Calculated properties

MnCo (space group Pm-3m) by r2SCAN+DMFT at 600 K with a fixed double counting -> magnetic ions' share of the states at the poorer edge of the gap by DMFT, taken as 0 if there is no gap or a wide band sets it 0.00 %